Crystal  Symmetry  System  Theory  Electronic density of states near the Fermi level (within about 0.4 eV) [states/eV per atom]
Sc2CO  R-3m  neutral Sc vacancy, 28-atom cell  SCAN  0.310